Simulation summary

At the DFT (PBE) level, Li3PS4 (I-42m, no. 121) (+1.5% biaxial (110) strain at constant perpendicular cell length) shows an energy relative to the unstrained cell of 1.858 meV/atom and a mean in-plane stress, positive in tension of 1.031 GPa.
At the DFT (PBEsol) level, LiVI2F (P2/m, no. 10) shows a density of 4.685 g/cm³, a mean distance to the nearest neighbour of 2.504 Å, a lattice constant a of 4.017 Å, a lattice constant b of 3.841 Å, a lattice constant c of 7.816 Å and a β of the conventional cell of 103.7 °.
At the optB88-vdW level, Ni3Fe3Se8 (C2/m, no. 12) (-3% (001) biaxial strain) shows a net moment of 0.12 μB per atom.
At the PET-OMat-S (machine-learned potential) level, HfTaSi2 (P4/mmm) shows an energy of formation of -0.30 eV per atom.
At the PET-MAD-S 1.6+D3(BJ) (machine-learned potential) level, InYN2 (Cm, no. 8) (+1.2% (010) biaxial strain) shows an energy relative to the unstrained cell of 4.326 meV/atom and a mean in-plane stress, positive in tension of 4.137 GPa.
According to HSEsol, a sheet of Pb2SeS has a calculated band gap of 1.81 eV.
According to PBEsol+SOC, PbMgO3 (Pnma, no. 62) (at 5 gigapascals) (remark: doubtful: it includes the strain energy of another functional's geometry) has an enthalpy relative to the R3c structure of 105.6 meV/atom.
At the DFT (PBE) level, ErS (F-43m) (-2.25% biaxial strain in the (001) plane, other dimensions held) shows a net moment of 1.18 μB per atom.
According to rSCAN, HfVCN (R3m, no. 160) has a density of states within about 0.2 eV of the Fermi level of 0.449 states/eV per atom and a mean Fermi velocity of 3.989 10⁵ m/s.
At the DFT (PBEsol) level, Sn7Si (P3m1) (+1.5% biaxial strain in the (0001) plane) shows an energy relative to the unstrained cell of 4.156 meV/atom and a mean in-plane stress, positive in tension of 1.373 GPa.
According to DFT (PBE), Al2Ga4P3As3 (P3m1, no. 156) has a bulk modulus of 71 GPa.
According to hybrid DFT (HSE06), an ultrathin sheet of Sn2TiS3Se3 (εxx = +1%, other strain components zero, x ∥ shortest lattice vector) (remark: doubtful) has an electron affinity of 5.77 eV.